Simulation summary

Within r2SCAN, the (001) surface of Mo2 Nb3 W1 (space group Imma, No. 74) (slab thickness = 20.3 Å) is found to have a surface energy of 2.84 J/m².